Calculated properties

TiVMn2S8 [P-1], P-1 order with 33% unlike pairs by HSE06 (remark: doubtful: it includes the strain energy of another functional's geometry) → energy relative to the P-1 ordering with 67% unlike pairs -5.681 meV per atom